DFT results

Q: What does RPBE on rescaled PBEsol geometries give for an isolated 1.4 nm thick (110) slab of CoAl (Pm-3m) (number of atomic layers: 7, T: 300 K, transport axis: [001]) (remark: not checked against measurements)?
A: The ballistic conductance per unit width for a Fermi level shift of -0.2 eV is 12.5 G₀/nm, the ballistic conductance per unit width for a Fermi level shift of -0.1 eV is 12.2 G₀/nm, the ballistic conductance per unit width for a Fermi level shift of +0.1 eV is 10.9 G₀/nm and the ballistic conductance per unit width for a Fermi level shift of +0.2 eV is 11.1 G₀/nm.